Simulation summary

Compound & Space group & System & Method & Remark & Result \\
\hline
reaction Ir(hfac)(CO)2* → Ir(hfac)(CO)* + CO* on Ir(211) & - & hfac: hexafluoroacetylacetonate & RPBE//rev-vdW-DF2 & this method puts whole depositions too far uphill & reaction energy with each species adsorbed separately -0.80 eV \\
near-interface V_N in a pseudomorphic Al0.25Ga0.75N/GaN(0001) heterostructure & - & 3.5 Å into the Al0.25Ga0.75N from interface 1, the Ga face, (0001), of GaN against Al0.25Ga0.75N, at a site bonded to 1 Al + 3 Ga & r²SCAN & one site in one model; shallow levels aren't counted & lowest-energy charge state with the Fermi level at the GaN valence band edge 3 e; lowest-energy charge state with the Fermi level at the GaN CBM 1 e \\
single gas-phase pair of neutral N and Hf atoms & - & lowest electronic state found, relative to the separate atoms & scalar-relativistic Hartree-Fock & not checked against measurements & pair potential V(r) at r = 0.2 Å 8003.5 eV; pair potential V(r) at r = 0.25 Å 4869.4 eV; pair potential V(r) at r = 0.3 Å 3167.9 eV; pair potential V(r) at r = 0.35 Å 2129.9 eV; pair potential V(r) at r = 0.4 Å 1467.5 eV; pair potential V(r) at r = 0.45 Å 1038.1 eV \\
O interstitial at the 53° asymmetric GB (12 -10 -2 3)/(-4 -6 10 13) in hcp Ru & - & site ranked 2 of 161 from the most stable by a learned potential, 0.77 solute atoms per nm² & LAK + Landauer transport & the same calculation in r2SCAN missed its lab check on pure metals' clean boundaries & segregation-induced change in GB specific resistance 0.017 fΩ m²; specific resistance 0.813 fΩ m²; mean electron reflection probability for incidence from the (12 -10 -2 3) grain 52.8 %; mean electron reflection probability for incidence from the (-4 -6 10 13) grain 59.9 %; Landauer G/A 0.6933 ×10¹⁵ S/m² \\
Ca/V co-substituted wurtzite AlN with cation-site fractions of 33.3% Ca and 16.7% V & - & stress-free, one quasi-random Al24Ca16V8N48 cell, single domain & DFT-LDA & not checked against measurements & stress-form piezoelectric constant (e33) 0.93 C m⁻²; stress-form piezoelectric constant (e31) -0.74 C m⁻²; stress-form piezoelectric constant (e15) -0.49 C m⁻²; e31,f -1.21 C m⁻² \\
aqueous conversion of [TiO(NH3)(H2O)4]²⁺ (octahedral, singlet) to [TiO(NH3)(H2O)5]²⁺ (pentagonal bipyramidal, singlet) & - & balanced by liquid water & LC-ωPBE-D3(BJ)/SMD//B3LYP-D4 with no outer waters & not checked against measurements & standard Gibbs free energy change at 25 °C 37.4 kJ/mol \\
SiClF* → SiCl* + F* on the Ni/Si-terminated NiSi(010) surface (lattice parameters b < a < c) & - & - & harmonic transition-state theory on rev-vdW-DF2 & this method missed its lab check on barriers & log10 k_fwd (s⁻¹) at 200 °C 8.6; log10 k_fwd (s⁻¹) at 300 °C 9.3; log10 k_fwd (s⁻¹) at 400 °C 9.8; log₁₀(k_−1/s⁻¹), reverse step, per site with θ = 1 for each reacting adsorbate, T = 300 °C 6.2 \\
abstraction RuCl4(g) + SiH3(g) → RuCl3(g) + SiH3Cl(g) & - & - & transition-state theory with Eckart tunneling on r2SCAN-D4//ωB97X-D3(BJ) & not checked against measurements; in ωB97M-V at 300 °C it's limited by collisions, so only an upper bound; a ground state's spin is unsure; needs a change of spin, so may be far slower; overstated, as the saddle lies below the reactants & common logarithm of the quartet-path rate coefficient (cm³ molec⁻¹ s⁻¹) in the high-pressure limit (HPL) at 100 °C -9.4; common logarithm of the quartet-path rate coefficient (cm³ molec⁻¹ s⁻¹) in the high-pressure limit (HPL) at 200 °C -9.3; common logarithm of the quartet-path rate coefficient (cm³ molec⁻¹ s⁻¹) in the high-pressure limit (HPL) at 300 °C -9.3; common logarithm of the quartet-path rate coefficient (cm³ molec⁻¹ s⁻¹) in the high-pressure limit (HPL) at 400 °C -9.2 \\
Cl on O's site in amorphous In-Ga oxide (In:Ga = 1:5) & - & at an O site originally bonded to Ga at 1.84 Å, Ga at 1.84 Å, Ga at 1.92 Å & HISS & a learned potential made the glass; not checked against measurements; one site in one model; includes a lasting rearrangement of the glass & V_O filling energy per ½Cl2 (charge 0 vacant, +1 occupied, εF at the CBM, negative if energy is released) -1.16 eV; V_O filling energy per ½Cl2 (charge +2 vacant, +1 occupied, εF at the CBM, negative if energy is released) -3.86 eV \\
wurtzite AlN with 25% Er on the cation sublattice & - & stress-free, one quasi-random Al36Er12N48 cell, uniform polarization reversal through the layered hexagonal structure & HSE06 on r2SCAN+rVV10 geometries & 4f levels left out & calculated energy gap (at the transition state) 2.79 eV \\
vacancy on an outer site of S in free-standing monolayer TiS3 & - & - & r2SCAN+rVV10 & not checked against measurements & neutral formation energy referenced to α-S 0.26 eV; energy of formation when neutral, titanium-rich environment -1.23 eV; energy of formation when neutral, sulfur-rich environment 0.26 eV \\
near-interface Si dangling bond with two C and one N back-bonds at nitrided SiO2 on 4H-SiC(11-20) & - & 0.6 Å into the 4H-SiC from interface 2, total charge +1, reaction: Si-H + H on an anion → bare Si + H2 & HISS + transition-state theory with a kT/h prefactor & one path at one site in one model; the reactants have a lower arrangement; the same calculation in HSE06 missed its lab check & log10 of the ZPE-corrected forward rate constant in s⁻¹ at 125 °C 5.0; log10 of the ZPE-corrected forward rate constant in s⁻¹ at 400 °C 8.5 \\
Al3Nb & #139 & aluminum-on-niobium antisite defect, D022 structure & r2SCAN + dilute-defect thermodynamics with r2SCAN vibrations & not checked against measurements & log10 of the equilibrium defect site fraction (per lattice site) at 400 °C, on-stoichiometry -19.8; log10 ceq (per lattice site) at 400 °C, Al-rich by 0.2 at.% -5.4; log10 ceq (per lattice site) at 400 °C, Nb-rich by 0.2 at.% -30.6 \\
gas-phase dissociative ionization e⁻ + 1,4-C6H4(NH2)2 → C6H6N⁺ (SMILES Nc1cc[c]cc1) + NH2 + 2 e⁻ & - & parent molecule: 1,4-diaminobenzene & B2GP-PLYP-D3(BJ)//ωB97X-D3(BJ) & this method's mean absolute error is over its lab check's limit & thermodynamic threshold (T = 0 K) 12.04 eV \\
SiMe3(NEt2) adsorbed on bare Co(0001) & - & coverage 0.68 per nm², reacted: split into SiC6H16N (on Co) and CH3 (on Co), 1 Si-C bond opened & vdW-DF2 & the same calculation in r2SCAN+rVV10 missed its lab check; other products may be lower & reactive adsorption energy from the gas (negative if exothermic) -0.02 eV \\
gas-phase ligand exchange Rh(C2H4)2Cp + AlCl3 → Rh(C2H4)2Cl + AlCpCl2 & - & - & transition-state theory with Eckart tunneling on PW6B95-D3(BJ)//ωB97X-D3(BJ) & not checked against measurements; in ωB97M-V at 300 °C it's limited by the products' separation, so only an upper bound; a lower saddle may exist & log10(k∞/cm³ molecule⁻¹ s⁻¹) at 100 °C -26.3; log10(k∞/cm³ molecule⁻¹ s⁻¹) at 200 °C -22.5; log10(k∞/cm³ molecule⁻¹ s⁻¹) at 300 °C -20.0; log10(k∞/cm³ molecule⁻¹ s⁻¹) at 400 °C -18.2 \\
(112) slab of tetragonal MoSi2 with one S atom substituted at the Mo site 5.0 Å below its Si-terminated surface & - & S relaxes off the site & rev-vdW-DF2 & - & vertical position of S above the clean surface's outermost atoms -5.07 Å; shift of S from its lattice site 0.88 Å; shortest d(S–Si) 2.25 Å; shortest d(S–Mo) 2.60 Å; AIM atomic charge q_S -1.33 e; maximum host-atom displacement 0.36 Å \\
ZnO & #186 & wurtzite structure, in shear on (0001) along [2-1-10], other stresses relaxed & GGA-PBEsol & - & Cauchy shear stress at 21% shear strain 6.30 GPa; Cauchy shear stress at 24.5% shear strain 6.75 GPa; Cauchy shear stress at 26.7% shear strain 6.82 GPa; Cauchy shear stress at 28% shear strain 6.81 GPa; Cauchy shear stress at 29.8% shear strain 6.66 GPa; Cauchy shear stress at 31.5% shear strain 6.33 GPa \\
zinc-blende GaAs & F-43m & Ag on Ga's site, charge -2, no free-carrier scattering, 1e20 defects/cm³ & PBEsol (partly with r2SCAN force constants) + T-matrix and Boltzmann transport & the same calculation in r2SCAN missed its lab check on dopants that give free carriers; the defect's scattering is probably a little low & phononic thermal conductivity kph at 200 K 30.4 W/mK; phononic thermal conductivity kph at 400 K 16.5 W/mK; phononic thermal conductivity kph at 600 K 11.3 W/mK \\
AlMe2Cl adsorbed on fluorinated monoclinic HfO2(001), with 7.6 bridging F per nm² & - & coverage 0.95 per nm², intact & rev-vdW-DF2//r2SCAN+rVV10 & not checked against measurements; one of several forms of this termination; the surface is metastable, as it has a lower form & ΔE_ads relative to ½ [Al(CH3)2Cl]2(g) -1.18 eV \\
the reaction cyclo[C(CHCH)CHCHCHCH]* → cyclo[C(CHC)CHCHCHCH]* + H* on Mo(110) & - & - & r2SCAN+rVV10//rev-vdW-DF2 & not checked against measurements & reaction energy with each species adsorbed separately -0.31 eV \\
gas-phase reaction GeH3(SiH3) → GeH2 + SiH4 & - & - & ωB97M(2)//PBE0-D3(BJ) & the same calculation in ωB97M-V missed its lab check; the saddle lies below the separated products & single-step barrier height in enthalpy at 298 K 156.6 kJ/mol \\
polar orthorhombic (Pca21) HfO2 with Se on 6.25% of the anion sites & - & stress-free, Hf32O60Se4 cell, uniform polarization reversal with oxygen crossing the cation planes, through Pbcm & r²SCAN & the same calculation in r2SCAN+rVV10 missed its lab check; real films switch at far lower fields & intrinsic coercive field from the maximum slope of the switching path, forward 11.0 MV/cm; intrinsic switching field from the maximum slope of the energy path, backward 11.2 MV/cm \\
pristine (111) facet of Cu & - & ordered monolayer of the sulfonic acid C4H10O3S (R-SO3H → RSO3* + ½ H2, R = butyl), 3.64 molecules per nm², 1 per cell & rev-vdW-DF2 & this kind of calculation missed its lab check; such changes were mostly too negative & work function shift ΔΦ on coating -0.01 eV \\